According to r2SCAN ΔSCF on r2SCAN+rVV10 geometries, a C atom (bonded to 3 C) of intact adsorbed Pt(MeCp)Me3 on unpassivated germanium (100) in the p(2×2) tilted-dimer structure (coverage 0.78 per nm²) (remark: not checked against measurements; partly dissociated, with a bond stretched by over 18%; at best metastable, as a reacted form is lower; less sure, as electrons probably drifted into a level that the hole pulls down) has a core-level C 1s binding-energy shift (relative to C bonded to 3 C and Pt in gaseous Pt(MeCp)Me3) of -1.25 eV and a final-state (screening) part of the C 1s shift (relative to C bonded to 3 C and Pt in gaseous Pt(MeCp)Me3) of -1.68 eV.

At the PBEsol ΔSCF on r2SCAN+rVV10 geometries level, a C atom (in CH3AlClO3; bonded to 2 H, O and Al) of the adsorbed product of the step O-AlMeCl* + O3 → O-AlCl(CH2-OOOH)* (earlier: AlMe2Cl monomer binds at O-H and loses Me as CH4) on α-cristobalite SiO2(101) with 4.9 single silanols per nm² (coverage 0.61 per nm²) (remark: not checked against measurements; the product may have lower forms) shows a core-level C 1s binding-energy shift (relative to C bonded to 3 H and Al in gaseous AlMe2Cl) of 1.11 eV.

At the HSE06 ΔSCF on r2SCAN+rVV10 geometries level, a C atom (bonded to 3 H and C; one of 2 alike) of intact adsorbed iPrOH on fluorinated monoclinic HfO2(001), with 7.6 bridging F per nm² (coverage 0.95 per nm²) (remark: not checked against measurements; one of several forms of this termination; the surface is metastable, as it has a lower form) shows a core-level C 1s binding-energy shift (relative to C bonded to 3 H and C in gaseous iPrOH, a mean over 2 such atoms) of -0.07 eV.

According to r2SCAN ΔSCF on r2SCAN+rVV10 geometries, a C atom (bonded to H and 2 C, and to Si of the surface) of intact adsorbed acetylacetone (enol) on clean 4H-SiC (11-20) (coverage 0.93 per nm²) (remark: not checked against measurements; at best metastable, as a reacted form is lower) has a core-level C 1s binding-energy shift (relative to C bonded to H and 2 C in gaseous Hacac) of -1.11 eV, an initial-state part of the C 1s shift (relative to C bonded to H and 2 C in gaseous Hacac) of 0.90 eV and a final-state (screening) part of the C 1s shift (relative to C bonded to H and 2 C in gaseous Hacac) of -2.01 eV.

At the PBEsol ΔSCF on r2SCAN+rVV10 geometries level, a C atom (in C2H6In; bonded to 3 H and In; one of 2 alike) of the adsorbed product of the step InMe3 → InMe2* + Me* on W(110) surface with a 1/2 ML (2×1) oxygen overlayer in threefold sites (coverage 0.88 per nm²) (remark: not checked against measurements; the product may have lower forms) shows a core-level C 1s binding-energy shift (relative to C bonded to 3 H and In in gaseous InMe3, after adding the adsorbate-free surface's work function) of -1.06 eV.

According to HSE06 ΔSCF on r2SCAN+rVV10 geometries, a C atom (in C5H15N2Sn; bonded to 3 H and Sn) of the adsorbed product of the step O-H* + SnMe(NMe2)3 → O-SnMe(NMe2)2* + HNMe2 on hydroxylated wurtzite ZnO(0001), with 5.6 bridging OH per nm² (coverage 0.92 per nm²) (remark: not checked against measurements; the slab has an unscreened polarization field; the product may have lower forms) has a core-level C 1s binding-energy shift (relative to C bonded to 3 H and Sn in gaseous SnMe(NMe2)3) of -3.02 eV.

At the PBEsol ΔSCF on r2SCAN+rVV10 geometries level, a C atom (in C3H9Si; bonded to 3 H and Si) of the adsorbed product of the step SiHMe3 → SiMe3* + H* on clean Ta(110) (coverage 0.81 per nm²) (remark: not checked against measurements; the product may have lower forms) shows a core-level C 1s binding-energy shift (relative to C bonded to 3 H and Si in gaseous SiHMe3, after adding the adsorbate-free surface's work function) of -1.23 eV.

At the r2SCAN ΔSCF on r2SCAN+rVV10 geometries level, a C atom (in C3NiO3; bonded to O and Ni; one of 3 alike) of the adsorbed product of the step Ni(CO)4 → Ni(CO)3* + CO on (0001)-oriented α-Al2O3 with its surface hydroxylated to 15.3 bridging OH per nm² (coverage 0.73 per nm²) (remark: not checked against measurements; the product may have lower forms; less sure, as electrons probably drifted into a level that the hole pulls down) shows a core-level C 1s binding-energy shift (relative to C bonded to O and Ni in gaseous Ni(CO)4) of -2.21 eV and a final-state (screening) part of the C 1s shift (relative to C bonded to O and Ni in gaseous Ni(CO)4) of -1.03 eV.

At the HSE06 ΔSCF on r2SCAN+rVV10 geometries level, a C atom (in a molecule with no bond to the surface; bonded to O and Co; one of 6 alike) of intact adsorbed dicobalt hexacarbonyl tert-butylacetylene on NH2- and NH-covered beta-phase Si3N4(0001) (6.0 and 6.0 per nm², respectively) (coverage 0.67 per nm²) (remark: not checked against measurements; less sure, as electrons probably drifted into a level that the hole pulls down) shows a core-level C 1s binding-energy shift (relative to C bonded to O and Co in gaseous CCTBA, a mean over 6 such atoms) of -0.97 eV.

At the PBEsol ΔSCF on r2SCAN+rVV10 geometries level, a C atom (bonded to 2 H and 2 C; one of 2 alike) of intact adsorbed butanal on a-Si2N2O terminated by NH2 (1.7 nm⁻²), OH (3.4 nm⁻²) and NH (3.4 nm⁻²) (coverage 0.85 per nm²) (remark: not checked against measurements; one small patch, and a learned potential made the glass; the surface is metastable, as it has a lower form) shows a core-level C 1s binding-energy shift (relative to C bonded to 2 H and 2 C in gaseous butanal, a mean over 2 such atoms) of -0.98 eV.

At the PBEsol ΔSCF on r2SCAN+rVV10 geometries level, a C atom (bonded to H and 2 C, and to Al of the surface; C-C 1.41 to 1.48 Å, C-surface Al 2.31 Å) of adsorbed Pt(MeCp)Me3 (with a ligand detached from its metal) on clean AlN(10-10) (coverage 1.08 per nm²) (remark: not checked against measurements; partly dissociated, with a bond stretched by over 18%) shows a core-level C 1s binding-energy shift (relative to C bonded to H, 2 C and Pt in gaseous Pt(MeCp)Me3, 1.42, 1.43 and 2.33 Å from its heavy neighbours) of -0.78 eV.

According to RPBE ΔSCF on r2SCAN+rVV10 geometries, a C atom (in a molecule with no bond to the surface; bonded to 3 H and C; one of 2 alike) of intact adsorbed AlMe2(OiPr) on Ru(0001) surface with a monolayer of hydrogen adsorbed at fcc hollow sites (coverage 0.99 per nm²) (remark: not checked against measurements; at best metastable, as a reacted form is lower) has a core-level C 1s binding-energy shift (relative to C bonded to 3 H and C in gaseous AlMe2(OiPr), after adding the adsorbate-free surface's work function) of -1.39 eV.

According to r2SCAN ΔSCF on HSE06 geometries, a C atom (bonded to 1 C at 1.56 Å and 3 Si at 1.91 to 1.94 Å; 1.7 Å from the defect's centre; 6.3 Å into the 4H-SiC from the interface at the Si face (0001) of 4H-SiC) at a Si vacancy (charge +1; spin moment 1 μB; 5.8 Å into the 4H-SiC from the interface at the Si face (0001) of 4H-SiC) in a stack of SiO2 on the polar faces of 4H-SiC (remark: atoms' shifts narrowly missed their lab check; one small model of the interface; the mean of any spin-split line; atoms move off their sites) has a core-level C 1s binding-energy shift (relative to the same atom without the defect) of 1.07 eV.

According to HSE06 ΔSCF on r2SCAN+rVV10 geometries, a C atom (bonded to 3 H and C; one of 6 alike) of intact adsorbed SiH2(NHtBu)2 on clean MgO(100) (coverage 0.71 per nm²) (remark: not checked against measurements) has a core-level C 1s binding-energy shift (relative to C bonded to 3 H and C in gaseous SiH2(NHtBu)2) of -0.85 eV.

According to r2SCAN ΔSCF on r2SCAN+rVV10 geometries, a C atom (bonded to H and 2 C, and to La of the surface) of intact adsorbed acetylacetone (enol) on bare (0001)-oriented slab of hexagonal La2O3 (coverage 0.83 per nm²) (remark: not checked against measurements; at best metastable, as a reacted form is lower; a little less sure, as it converged slowly) has a core-level C 1s binding-energy shift (relative to C bonded to H and 2 C in gaseous Hacac) of -1.92 eV and a final-state (screening) part of the C 1s shift (relative to C bonded to H and 2 C in gaseous Hacac) of -1.43 eV.

According to PBEsol ΔSCF on r2SCAN+rVV10 geometries, a C atom (in C2H5; bonded to 2 H and C, and to Si of the surface) of reacted AlEt3 (split into C4H11AlO (with OH from the slab, with no bond to the surface) and C2H5 (on Si)) on Si0.5Ge0.5(100) with all dimers as OH–Si–Ge–H, alternating in orientation along the row (coverage 0.82 per nm²) (remark: not checked against measurements; one random arrangement of the alloy; other products may be lower) has a core-level C 1s binding-energy shift (relative to C bonded to 2 H, C and Al in gaseous AlEt3) of -0.69 eV.

According to PBEsol ΔSCF on r2SCAN+rVV10 geometries, a C atom (bonded to H and 2 C, and to Ti of the surface) of intact adsorbed pyrrole on clean anatase-TiO2(101) slab (coverage 0.86 per nm²) (remark: not checked against measurements) has a core-level C 1s binding-energy shift (relative to C bonded to H and 2 C in gaseous pyrrole) of -0.41 eV.